Simulation summary

We ran r2SCAN on TaZr3Ca4N8 (R-3m) and found that its V_zz at the Zr nucleus is 3.48 ×10²¹ V/m², its η of the EFG at Zr is 0.84, its magnitude of C_Q(Zr) is 14.8 MHz, its highest nuclear quadrupole resonance frequency of zirconium is 4.02 MHz, its V_zz at the Ta nucleus is 1.89 ×10²¹ V/m² and its η of the EFG at Ta is 0.00. We ran r2SCAN on Au5Pd2La4 (P2/m) and found that its V_zz at the Pd nucleus is 14.3 ×10²¹ V/m², its η of the EFG at Pd is 0.81, its magnitude of C_Q(Pd) is 229 MHz and its highest nuclear quadrupole resonance frequency of palladium is 62.5 MHz. We ran r2SCAN on CaPd5Sn (P4/mmm) and found that its V_zz at the Ca nucleus is -0.38 ×10²¹ V/m², its η of the EFG at Ca is 0.00, its magnitude of C_Q(Ca) is 0.378 MHz, its highest nuclear quadrupole resonance frequency of calcium is 0.081 MHz, its V_zz at the Sn nucleus is -5.38 ×10²¹ V/m² and its η of the EFG at Sn is 0.00. We ran r2SCAN on VTaLi2S4 (P-6m2) and found that its V_zz at the Li nucleus is -0.05 ×10²¹ V/m², its η of the EFG at Li is 0.05, its magnitude of C_Q(Li) is 0.045 MHz, its highest nuclear quadrupole resonance frequency of lithium is 0.022 MHz, its V_zz at the Ta nucleus is -6.22 ×10²¹ V/m² and its η of the EFG at Ta is 0.05. When C13H11ClN2O7 (P-1) is calculated with r²SCAN+rVV10, the V_zz at the Cl nucleus is -0.115 ×10²¹ V/m², the η of the EFG at Cl is 0.29, the magnitude of C_Q(Cl) is 0.226 MHz and the highest nuclear quadrupole resonance frequency of chlorine is 0.115 MHz. We ran r²SCAN+U+rVV10 on VKSbI6 (P312) and found that its V_zz at the K nucleus is -0.46 ×10²¹ V/m², its η of the EFG at K is 0.00, its magnitude of C_Q(K) is 0.673 MHz, its highest nuclear quadrupole resonance frequency of potassium is 0.336 MHz, its V_zz at the V nucleus is 0.101 ×10²¹ V/m² and its η of the EFG at V is 0.03. When Ba2CuHfSe5 (Cmc21) is calculated with r²SCAN+rVV10, the V_zz at the Cu nucleus is -2.99 ×10²¹ V/m², the η of the EFG at Cu is 0.56, the magnitude of C_Q(Cu) is 15.9 MHz, the highest nuclear quadrupole resonance frequency of copper is 8.36 MHz, the V_zz at the Hf nucleus is -14.7 ×10²¹ V/m² and the η of the EFG at Hf is 0.38. We ran r2SCAN on CrNi9Zn2 (P4/mmm) and found that its V_zz at the Cr nucleus is 0.54 ×10²¹ V/m², its η of the EFG at Cr is 0.00, its magnitude of C_Q(Cr) is 1.96 MHz, its highest nuclear quadrupole resonance frequency of chromium is 0.979 MHz, its V_zz at the Zn nucleus is 0.16 ×10²¹ V/m² and its η of the EFG at Zn is 0.00. When MgCrP2O7 (C2) is calculated with r²SCAN+U, the V_zz at the Mg nucleus is 2.03 ×10²¹ V/m², the η of the EFG at Mg is 0.22, the magnitude of C_Q(Mg) is 9.75 MHz, the highest nuclear quadrupole resonance frequency of magnesium is 2.90 MHz, the V_zz at the Cr nucleus is -5.16 ×10²¹ V/m² and the η of the EFG at Cr is 0.10. We ran r²SCAN+rVV10 on TaSn2Tl3S6 (C2/m) and found that its V_zz at the Sn nucleus is -1.49 ×10²¹ V/m², its η of the EFG at Sn is 0.95, its V_zz at the Ta nucleus is 6.60 ×10²¹ V/m², its η of the EFG at Ta is 0.51, its magnitude of C_Q(Ta) is 506 MHz and its highest nuclear quadrupole resonance frequency of tantalum is 106 MHz. When Co2Er3Ge4 (C2/m) is calculated with r2SCAN, the V_zz at the Co nucleus is 4.72 ×10²¹ V/m², the η of the EFG at Co is 0.94, the magnitude of C_Q(Co) is 47.9 MHz and the highest nuclear quadrupole resonance frequency of cobalt is 9.30 MHz. When UGd2S5 (Pnma) is calculated with r2SCAN, the V_zz at the Gd nucleus is 8.12 ×10²¹ V/m², the η of the EFG at Gd is 0.77, the magnitude of C_Q(Gd) is 249 MHz and the highest nuclear quadrupole resonance frequency of gadolinium is 136 MHz. When CuNiNb (Immm) is calculated with r2SCAN, the V_zz at the Nb nucleus is 6.96 ×10²¹ V/m², the η of the EFG at Nb is 0.04, the magnitude of C_Q(Nb) is 53.9 MHz, the highest nuclear quadrupole resonance frequency of niobium is 8.98 MHz, the V_zz at the Ni nucleus is 1.25 ×10²¹ V/m² and the η of the EFG at Ni is 0.70. We ran r2SCAN on Y2RuGe2 (C2/m) and found that its V_zz at the Ru nucleus is 5.27 ×10²¹ V/m², its η of the EFG at Ru is 0.82, its magnitude of C_Q(Ru) is 58.6 MHz and its highest nuclear quadrupole resonance frequency of ruthenium is 16.0 MHz. We ran r²SCAN+rVV10 on MnLiFrS2 (I-4m2) and found that its V_zz at the Fr nucleus is -10.3 ×10²¹ V/m², its η of the EFG at Fr is 0.00, its V_zz at the Li nucleus is 0.021 ×10²¹ V/m², its η of the EFG at Li is 0.01, its magnitude of C_Q(Li) is 0.020 MHz and its highest nuclear quadrupole resonance frequency of lithium is 0.010 MHz. When K3Ga2As2 (Immm) is calculated with r²SCAN+rVV10, the V_zz at the Ga nucleus is 7.86 ×10²¹ V/m², the η of the EFG at Ga is 0.58, the magnitude of C_Q(Ga) is 32.5 MHz, the highest nuclear quadrupole resonance frequency of gallium is 17.1 MHz, the V_zz at the As nucleus is 8.99 ×10²¹ V/m² and the η of the EFG at As is 0.30. When AuRhCa6Sr2 (Fm-3m) is calculated with r2SCAN, the V_zz at the Au nucleus is 0.00 ×10²¹ V/m². We ran r²SCAN+U+rVV10 on MoCsBr6 (C2/c) and found that its V_zz at the Cs nucleus is -2.23 ×10²¹ V/m², its η of the EFG at Cs is 0.74, its magnitude of C_Q(Cs) is 0.185 MHz, its highest nuclear quadrupole resonance frequency of cesium is 0.037 MHz, its V_zz at the Mo nucleus is 11.3 ×10²¹ V/m² and its η of the EFG at Mo is 0.58. When MnRb2Cl4F2 (I4/mmm) is calculated with r²SCAN+U+rVV10, the V_zz at the Rb nucleus is -1.89 ×10²¹ V/m², the η of the EFG at Rb is 0.00, the magnitude of C_Q(Rb) is 6.10 MHz, the highest nuclear quadrupole resonance frequency of rubidium is 3.05 MHz, the V_zz at the Mn nucleus is -4.94 ×10²¹ V/m² and the η of the EFG at Mn is 0.00. When YLaSi (P4/nmm) is calculated with r2SCAN, the V_zz at the Si nucleus is -0.22 ×10²¹ V/m² and the η of the EFG at Si is 0.00. We ran r2SCAN on Y2Mg3Al2 (Cmmm) and found that its V_zz at the Y nucleus is -3.93 ×10²¹ V/m², its η of the EFG at Y is 0.18, its V_zz at the Al nucleus is 1.66 ×10²¹ V/m², its η of the EFG at Al is 0.40, its magnitude of C_Q(Al) is 5.90 MHz and its highest nuclear quadrupole resonance frequency of aluminum is 1.72 MHz. We ran r2SCAN on RuCo3Y3 (Cmcm) and found that its V_zz at the Ru nucleus is -7.12 ×10²¹ V/m², its η of the EFG at Ru is 0.29, its magnitude of C_Q(Ru) is 79.2 MHz and its highest nuclear quadrupole resonance frequency of ruthenium is 23.4 MHz. When HgCs4Sb2 (R-3m) is calculated with r²SCAN+rVV10, the V_zz at the Sb nucleus is 23.9 ×10²¹ V/m², the η of the EFG at Sb is 0.00, the magnitude of C_Q(Sb) is 314 MHz and the highest nuclear quadrupole resonance frequency of antimony is 94.3 MHz. When VMgTl2Cl6 (P21/c) is calculated with r²SCAN+U, the V_zz at the Tl nucleus is 3.61 ×10²¹ V/m², the η of the EFG at Tl is 0.70, the V_zz at the Mg nucleus is 0.066 ×10²¹ V/m², the η of the EFG at Mg is 0.38, the magnitude of C_Q(Mg) is 0.315 MHz and the highest nuclear quadrupole resonance frequency of magnesium is 0.092 MHz. When Al3CoSc3Si2 (P-62m) is calculated with r2SCAN, the V_zz at the Si nucleus is -2.23 ×10²¹ V/m² and the η of the EFG at Si is 0.00. We ran r2SCAN on AlMn6Si (P4/mmm) and found that its V_zz at the Al nucleus is -0.61 ×10²¹ V/m², its η of the EFG at Al is 0.13, its magnitude of C_Q(Al) is 2.17 MHz, its highest nuclear quadrupole resonance frequency of aluminum is 0.650 MHz, its V_zz at the Si nucleus is 0.68 ×10²¹ V/m² and its η of the EFG at Si is 0.42. We ran r²SCAN+rVV10 on SrAgCrTe3 (P21/m) and found that its V_zz at the Cr nucleus is 0.64 ×10²¹ V/m², its η of the EFG at Cr is 0.98, its magnitude of C_Q(Cr) is 2.33 MHz and its highest nuclear quadrupole resonance frequency of chromium is 1.34 MHz. We ran r²SCAN+rVV10 on MnYBa2S5 (Cmc21) and found that its V_zz at the Y nucleus is 3.31 ×10²¹ V/m², its η of the EFG at Y is 0.16, its V_zz at the Mn nucleus is 7.79 ×10²¹ V/m², its η of the EFG at Mn is 0.37, its magnitude of C_Q(Mn) is 62.2 MHz and its highest nuclear quadrupole resonance frequency of manganese is 18.2 MHz. We ran r²SCAN+rVV10 on Tm2GeI2 (R-3m) and found that its V_zz at the Ge nucleus is 0.27 ×10²¹ V/m², its η of the EFG at Ge is 0.00, its magnitude of C_Q(Ge) is 1.27 MHz, its highest nuclear quadrupole resonance frequency of germanium is 0.212 MHz, its V_zz at the I nucleus is 0.86 ×10²¹ V/m² and its η of the EFG at I is 0.00. When Ru4Zr5Mg (P4/mmm) is calculated with r2SCAN, the V_zz at the Mg nucleus is 1.61 ×10²¹ V/m², the η of the EFG at Mg is 0.00, the magnitude of C_Q(Mg) is 7.76 MHz and the highest nuclear quadrupole resonance frequency of magnesium is 2.33 MHz. We ran r2SCAN on V6P2N (C2/m) and found that its V_zz at the P nucleus is -1.95 ×10²¹ V/m², its η of the EFG at P is 0.83, its V_zz at the N nucleus is -0.50 ×10²¹ V/m², its η of the EFG at N is 0.71, its magnitude of C_Q(N) is 0.246 MHz and its highest nuclear quadrupole resonance frequency of nitrogen is 0.228 MHz. We ran r2SCAN on Ag2Y6C (P21/c) and found that its V_zz at the Ag nucleus is -2.73 ×10²¹ V/m², its η of the EFG at Ag is 0.69, its V_zz at the C nucleus is 0.19 ×10²¹ V/m² and its η of the EFG at C is 0.59.